{"compound": "Si vacancy plus 2 H near the interface of SiO2 on Si(001), structural model 2", "system": "2.7 Å deep in Si, measured from interface 1", "method": "hybrid DFT (HSE06)", "remark": "one site in one model; includes a wider rearrangement of the stack; not checked against measurements", "passivation reaction energy (negative if exothermic) exchanging atoms with H2 molecules (Fermi level at mid-gap of Si) [eV]": -1.50}
{"compound": "oxygen vacancy with incorporated hydrogen near the interface of amorphous SiO2 on amorphous InGaZnO4, model 2", "system": "z = 1.2 Å into amorphous InGaZnO4, with z = 0 at interface 1", "method": "DFT (r2SCAN)", "remark": "one site in one model; the defect moves or rebonds away from this site; a lower state of another sort isn't counted; an unsure charge correction; a lower structure may be missing; the passivant doesn't stay bonded at the defect; its depth differs with its charge; not checked against measurements", "passivation reaction energy (negative if exothermic) exchanging atoms with H2 molecules (Fermi level at mid-gap of amorphous InGaZnO4) [eV]": -1.24}
{"compound": "an O vacancy with added H near the interface of HfSiO4 on Si(001)", "system": "0.4 Å into the amorphous HfSiO4 from interface 1, the upper (001) face of Si against HfSiO4", "method": "HISS", "remark": "one site in one model; not checked against measurements", "passivation reaction energy (negative if exothermic) exchanging atoms with H2 molecules (Fermi level at mid-gap of Si) [eV]": -0.46}
{"compound": "Al on Ga's site with added H near the interface of amorphous Al2O3 on β-Ga2O3(-201)", "system": "0.5 Å into the β-Ga2O3 from interface 1", "method": "DFT (r2SCAN)", "remark": "one site in one model; not checked against measurements", "passivation reaction energy (negative if exothermic) exchanging atoms with H2 molecules (Fermi level at mid-gap of β-Ga2O3) [eV]": -0.79}
{"compound": "Sn_Ga-H complex near the a-HfO2/a-InGa3Zn2O8 interface", "system": "z = 1.2 Å into amorphous InGa3Zn2O8, with z = 0 at interface 1", "method": "DFT (r2SCAN)", "remark": "one site in one model; includes a wider rearrangement of the stack; not checked against measurements", "passivation reaction energy (negative if exothermic) exchanging atoms with H2 molecules (Fermi level at mid-gap of amorphous InGa3Zn2O8) [eV]": -1.74}
{"compound": "C dangling bond (backed by three Si, a C adatom on the hollow site) with added H near the interface of SiO2 on the polar faces of 4H-SiC (model 3)", "system": "in a-SiO2 0.4 Å from interface 1, the Si-face 4H-SiC(0001)/a-SiO2 interface", "method": "HISS", "remark": "one site in one model; a lower structure may be missing; the same calculation in HSE06 missed its lab check", "passivation reaction energy (negative if exothermic) exchanging atoms with H2 molecules (Fermi level at mid-gap of 4H-SiC) [eV]": -2.49}
{"compound": "an O vacancy with added H near the interface of amorphous ZrO2 on amorphous Al2O3", "system": "5.4 Å into the amorphous ZrO2 from interface 1", "method": "DFT (r2SCAN)", "remark": "one site in one model; a lower structure may be missing; the passivant doesn't stay bonded at the defect; includes a wider rearrangement of the stack; not checked against measurements", "passivation reaction energy (negative if exothermic) exchanging atoms with H2 molecules (Fermi level at mid-gap of amorphous ZrO2) [eV]": -0.31}
{"compound": "O vacancy with added H near the Al2O3/In-terminated InAs(001) interface", "system": "0.4 Å into the amorphous Al2O3 from interface 1, the upper cation-terminated (001) face of InAs against Al2O3", "method": "hybrid DFT (HSE06)", "remark": "one site in one model; includes a wider rearrangement of the stack; a lower structure may be missing; not checked against measurements", "passivation reaction energy (negative if exothermic) exchanging atoms with H2 molecules (Fermi level at mid-gap of InAs) [eV]": -0.08}
{"compound": "Ge on Zn's site with added H near the interface of amorphous HfO2 on amorphous InGaZn4O7", "system": "1.7 Å into the amorphous InGaZn4O7 from interface 1", "method": "hybrid DFT (HSE06)", "remark": "one site in one model; not checked against measurements", "passivation reaction energy (negative if exothermic) exchanging atoms with H2 molecules (Fermi level at mid-gap of amorphous InGaZn4O7) [eV]": -1.85}
{"compound": "O vacancy with added H near the Si4O5N2/Si(001) interface", "system": "z = 4.7 Å into amorphous Si4O5N2, with z = 0 at interface 1", "method": "DFT (r2SCAN)", "remark": "one site in one model; not checked against measurements", "passivation reaction energy (negative if exothermic) exchanging atoms with H2 molecules (Fermi level at mid-gap of Si) [eV]": -0.81}
{"compound": "Ga vacancy with added 3 H near the interface of Si3N4 on the polar faces of Al0.25Ga0.75N", "system": "3.2 Å into Al0.25Ga0.75N from its metal-face (0001) plane, which forms interface 1 with Si3N4", "method": "hybrid DFT (HSE06)", "remark": "one site in one model; not checked against measurements", "passivation reaction energy (negative if exothermic) exchanging atoms with H2 molecules (Fermi level at mid-gap of Al0.25Ga0.75N) [eV]": -7.04}
{"compound": "H-decorated V_N near the interface between Al2O3 and GaN(0001)", "system": "d = 4.1 Å into GaN, interface 1: Ga-polar GaN(0001)/Al2O3", "method": "hybrid DFT (HSE06)", "remark": "one site in one model; the passivant doesn't stay bonded at the defect; not checked against measurements", "passivation reaction energy (negative if exothermic) exchanging atoms with H2 molecules (Fermi level at mid-gap of GaN) [eV]": 0.11}
{"compound": "N on O's site with added H near the interface of amorphous Al2O3 on amorphous InGaZn4O7", "system": "0.3 Å into the amorphous Al2O3 from interface 1", "method": "DFT (r2SCAN)", "remark": "one site in one model; not checked against measurements", "passivation reaction energy (negative if exothermic) exchanging atoms with H2 molecules (Fermi level at mid-gap of amorphous InGaZn4O7) [eV]": -1.90}
{"compound": "an O vacancy with added 2 H near the interface of amorphous La2O3 on amorphous SiO2", "system": "1.8 Å into the amorphous La2O3 from interface 1", "method": "HISS", "remark": "one site in one model; the defect moves or rebonds away from this site; a lower structure may be missing; the passivant doesn't stay bonded at the defect; an unsure charge correction; its depth differs with its charge; not checked against measurements", "passivation reaction energy (negative if exothermic) exchanging atoms with H2 molecules (Fermi level at mid-gap of amorphous La2O3) [eV]": -1.89}
{"compound": "missing O atom with 2 H atoms added, near the boundary of amorphous Hf0.5Zr0.5O2 on amorphous SiO2", "system": "z = 1.2 Å into amorphous Hf0.5Zr0.5O2, with z = 0 at interface 1", "method": "hybrid DFT (HSE06)", "remark": "one site in one model; a nearby site is lower; a lower state of another sort isn't counted; a lower structure may be missing; not checked against measurements", "passivation reaction energy (negative if exothermic) exchanging atoms with H2 molecules (Fermi level at mid-gap of amorphous Hf0.5Zr0.5O2) [eV]": -0.35}
{"compound": "C_O-H complex near the a-HfO2/a-In2O3 interface", "system": "z = 2.3 Å into amorphous In2O3, with z = 0 at interface 1", "method": "HISS", "remark": "one site in one model; includes a wider rearrangement of the stack; an unsure charge correction; the passivant doesn't stay bonded at the defect; its depth differs with its charge; not checked against measurements", "passivation reaction energy (negative if exothermic) exchanging atoms with H2 molecules (Fermi level at mid-gap of amorphous In2O3) [eV]": -1.77}